{"formula": "Sr3AlBi3", "sg": "Cmce", "xc": "r2SCAN+rVV10", "electrons per atom (filled shells, Al 3p)": 2.1, "electrons per atom (filled shells, Bi 6s)": 1.7, "band centre from the valence band top (filled shells, Bi 6s) [eV]": -10.36, "electrons per atom (filled shells, Bi 6p)": 4.5, "band centre from the valence band top (filled shells, Bi 6p) [eV]": -1.60}